First-principles data

compound & symmetry & case & method & remark & result \\
\hline
a shorted capacitor of polar (Pca21) Hf0.5Zr0.5O2 (001) between Mo(110) electrodes & - & 8 cation planes thick, ordered alloy, bcc Mo strained to fit the film, abrupt single-domain model, polarization counted from cubic fluorite, with V in place of all the outermost cations and 1/2 O added for each outermost cation at its top interface, polarized away from the top interface, planes counted from the interface that the polarization points away from & r2SCAN+rVV10 & not checked against measurements & PDOS of cation plane 1 at the Fermi level 2.2 per eV per cation; PDOS of cation plane 2 at the Fermi level 0.046 per eV per cation; PDOS of cation plane 3 at the Fermi level 0.0023 per eV per cation; PDOS of cation plane 4 at the Fermi level 0.00012 per eV per cation; PDOS of cation plane 5 at the Fermi level 5.3e-05 per eV per cation; PDOS of cation plane 6 at the Fermi level 0.00059 per eV per cation \\
monoclinic ZrO2 & P21/c & Os on Zr's site, charge -3, spin 1/2, about C1 symmetry, nucleus: Os with 4 O at 1.97 to 2.09 Å and 1 Zr at 2.64 Å, part of the defect and with the most spin & DD-PBE0 on HSE06 geometries & transition-metal guests' couplings missed their lab check; this charge is never the stable one; much of the isotropic part may be the PAW potential's error; the PAW potential made test molecules' isotropic parts too large; the orbital term is left out, and may be large; the isotropic part lacks core polarization & isotropic part of the ¹⁸⁹Os hyperfine tensor -311 MHz \\
reaction MoI4* + Si* → MoI3* + SiI* on Si-terminated Mo3Si(110) precovered with 8.9 Si per nm² & - & 1.35 nm² surface supercell & optB88-vdW//rev-vdW-DF2 & the same calculation in rev-vdW-DF2 missed its lab check on clean surfaces' barriers; the clean surface's value is doubtful & TS energy shift, covered minus clean surface, gas-referenced 1.59 eV \\
amorphous gallium zinc oxide with an atomic Ga:Zn ratio of 1:2 & - & Zn atom (bonded to 4 O; to 5 O without the defect; 2.31 Å from the defect) at an O vacancy holding one H (charge -1; as H on metal; the missing O was bonded to 1 Ga and 3 Zn; nearest metals Zn at 1.8 Å, Zn at 1.9 Å, Ga at 2.3 Å, Zn at 2.4 Å and Zn at 3.3 Å) & LAK on r2SCAN geometries & such values missed their lab check; a learned potential made the glass; metals trap two of the electrons, and in HSE06 such forms are almost never as stable as charge +1; includes a lasting rearrangement of the glass & C_Q(⁶⁷Zn) -25.1 MHz \\